Computed values

| formula | symmetry | system | functional | remark | E_form [eV atom⁻¹] |
|---|---|---|---|---|---|
| CdMg3Zn2Te6 | Cm | - | GGA-PBEsol | - | -0.59 |
| TaPd9Sb2 | P4/mmm | - | r²SCAN+SOC | - | -0.40 |
| Ge6TeSe5 | Cm | - | PBEsol+SOC | doubtful: it includes the strain energy of another functional's geometry | -0.22 |
| Mo4GaGeC2 | P-6m2 | - | GGA-PBEsol | - | -0.18 |
| WMoCrC3 | P3m1 | - | r²SCAN+rVV10 | - | -0.10 |
| ZnTaVO6 | Cm | - | r2SCAN meta-GGA | - | -2.54 |
| Zr4Ru | R-3m | - | r2SCAN meta-GGA | - | -0.27 |
| TaW3Mo4Ru4Pt4 | Immm | - | SevenNet-0 (machine-learned potential) | - | -0.32 |
| PtV2S6 | C2/m | sheet, 1 layer | r²SCAN+D3(BJ) | - | -0.75 |
| W3Se5S | Cm | - | DFT-LDA | doubtful: it includes the strain energy of another functional's geometry | -0.66 |
| Na3InP2 | P21/c | - | GGA-PBEsol | - | -0.39 |
| SrCu2In5 | C2/m | - | r2SCAN meta-GGA | - | -0.26 |
| Nb2PdSi2 | P4/mbm | - | PET-MAD-S 1.6 (machine-learned potential) | - | -0.63 |
| MgRh3B | Pm-3m | - | r2SCAN meta-GGA | - | -0.41 |
| CsKCd2SbAs | P1 | - | GGA-PBEsol | - | -0.39 |
| Mn2Co2SiGe | P-6m2 | - | MACE-MPA-0 (machine-learned potential) | - | -0.33 |
| Mg2SeTe | I-42d | - | GGA-PBEsol | - | -1.01 |
| LaCu3Ge2 | P63/mmc | - | GGA-PBEsol | - | -0.40 |
| Mg2Hg2Pb3GeAs8 | C2 | - | DFT-LDA | doubtful: it includes the strain energy of another functional's geometry | -0.02 |
| Zn5Cd3Te8 | P1 | - | r2SCAN meta-GGA | doubtful: it includes the strain energy of another functional's geometry | -0.42 |
| 1T-TiSSe | P3m1 | two-dimensional structure, layer count 1 | r²SCAN+D3(BJ) | - | -1.36 |
| Sr2Ca3IrPd | P-1 | - | SOGGA11 | doubtful: it includes the strain energy of another functional's geometry | -0.23 |
| TaCo6Si6 | P6/mmm | - | BEEF-vdW | doubtful: it includes the strain energy of another functional's geometry | -0.46 |
| LaIrSbO | P4/nmm | - | vdW-DF-C09 | doubtful: it includes the strain energy of another functional's geometry | -1.76 |